Calculated properties

amorphous Ni$_{0.34}$Zr$_{0.25}$Ti$_{0.24}$P$_{0.17}$ alloy by DFT-r2SCAN (remark: a learned potential made the glass; the density missed its lab check) -> mean coordination by solid-angle shells 11.683, mean bond length by solid-angle shells 2.776 Å
BaLaAgSe$_{2}$S (Cmcm), Gd$_\text{La}$ defect, in the growth regime where the defect forms most readily by r²SCAN+rVV10 with HSE06 band edges -> energy of defect formation with the Fermi level at the gap centre -0.03 eV
Ca5P3 (Pnma) by r²SCAN+rVV10 -> atomic volume 24.6 Å³/atom
AgSc(SeO$_{4}$)$_{2}$ (C2/m) by DFT-r2SCAN -> square root of the per-axis mean-square displacement (MSD) of Ag at 0 K 0.055 angstrom, square root of the per-axis mean-square displacement (MSD) of Sc at 0 K 0.045 angstrom, square root of the per-axis mean-square displacement (MSD) of Se at 0 K 0.039 angstrom, square root of the per-axis mean-square displacement (MSD) of O at 0 K 0.067 angstrom
Ag$_{2}$FeF$_{5}$ (Immm) by r²SCAN+U -> vibrational contribution to the free energy at 298 K -9 meV/atom
amorphous silica on top of Si$_{1-x}$Ge$_{x}$ (x = 0.5) (001) by r²SCAN with dielectric-dependent hybrid r²SCAN band edges (remark: the glass was annealed by switching bonds; this method missed its lab check) -> valence-band offset ΔE$_{v}$ (barrier for holes) 6.07 eV, barrier from the valence band of Si$_{0.5}$Ge$_{0.5}$ to the conduction band of SiO$_{2}$ 4.17 eV
MnPdAu2 (P4/mmm) by r²SCAN + spin-orbit coupling -> manganese orbital moment m$_{orb}$ for S ∥ c 0.007 μ_B, orbital magnetic moment of manganese with spins along the a axis 0.009 μ_B, orbital magnetic moment of palladium with spins along the a axis 0.002 μ_B
Zr$_{3}$FeZn$_{2}$ (P4/mmm) by r²SCAN + spin-orbit coupling -> orbital magnetic moment of iron with spins along the a axis 0.032 μ_B
C12A7 (Ca$_{12}$Al$_{14}$O$_{33}$) (I$\bar{4}$), holes by HSE06 + spin-orbit coupling (remark: The holes are so heavy that they may hop rather than move in bands, which the calculation assumes) -> Seebeck coefficient α for a doping density of 1e+21/cm³ at room temperature 112 uV/K
Ba$_{2}$HfTiO$_{6}$ (P4mm), Nb$_\text{Ti}$ defect, in the growth regime where the defect forms most readily by r²SCAN with HSE06 band edges (remark: further charges may be stable) -> formation energy at the VBM for charge state +1 -3.21 eV, formation energy at the VBM for charge state 0 0.40 eV
AuAg5Te3 (C2/c) by DFT-r2SCAN -> gold electric field gradient (V$_{zz}$) -6.83 ×10²¹ V/m², Au-site field-gradient asymmetry parameter 0.18, magnitude of e²qQ/h at the Au site 90.3 MHz, highest nuclear quadrupole resonance frequency of gold 45.4 MHz
AgCuGa2Se4 (I-4) by GW (G₀W₀@r²SCAN) -> calculated minimum direct band gap 1.35 eV, calculated fundamental gap including spin–orbit effects 1.33 eV, calculated minimum direct band gap with spin-orbit coupling 1.33 eV
FeCo$_{2}$Ir$_{9}$ (P4/mmm) by r²SCAN + spin-orbit coupling -> iron orbital moment m$_{orb}$ for S ∥ c 0.066 μ_B, cobalt orbital moment m$_{orb}$ for S ∥ c 0.054 μ_B, orbital magnetic moment of iron with spins along the a axis 0.098 μ_B, orbital magnetic moment of cobalt with spins along the a axis 0.060 μ_B
Hf2FeGe (P21/m) by DFT-r2SCAN -> minimum spin-wave velocity 64 km/s
Eu$_{2}$GeSe$_{4}$ (P2$_{1}$/m) by r²SCAN+U -> Curie–Weiss temperature -4.8 K
Sc$_{4}$AuC$_{2}$Sb (P$\bar{6}$m2), 197Au Mössbauer spectroscopy by DFT-r2SCAN -> Au quadrupole splitting 0.14 mm/s
LaCo$_{2}$Al$_{3}$ (Cmcm) by DFT-r2SCAN -> antiferromagnetic ordering temperature 298 K
BaPt$_{4}$B$_{4}$ (I4/m) by DFT-r2SCAN -> boron electric field gradient (V$_{zz}$) -0.97 ×10²¹ V/m²
TiGeO$_{4}$ (Cmmm), Al$_\text{Ti}$ defect, in the growth regime where the defect forms most readily by r²SCAN with HSE06 band edges -> formation energy at the VBM for charge state 0 1.67 eV
Ca$_{2}$IrSn$_{8}$ (P4/mmm) by DFT-r2SCAN -> iridium electric field gradient (V$_{zz}$) 5.13 ×10²¹ V/m², Ir-site field-gradient asymmetry parameter 0.00
cesium silver bismuth chloride double perovskite, structure relaxed with r2SCAN+rVV10 by evGW0 -> calculated E$_{gap}$ 3.94 eV; vs experiment: band gap 2.77 eV (double perovskite)
MgIrP (Pnma), 193Ir Mössbauer spectrum by DFT-r2SCAN -> Ir quadrupole splitting 2.53 mm/s, iridium electric field gradient (V$_{zz}$) 14.3 ×10²¹ V/m², Ir-site field-gradient asymmetry parameter 0.98
AgFeO$_{4}$ (P$\bar{1}$) by r²SCAN+U -> atomic volume 11.9 Å³/atom
double perovskite Ba$_{2}$MnMoO$_{6}$ by r²SCAN + spin-orbit coupling -> m$_{orb}$(Mn) for M ∥ [1 1 $\bar{1}$] 0.005 μ_B, m$_{orb}$(Mn) for M ∥ [1 $\bar{1}$ 0] 0.005 μ_B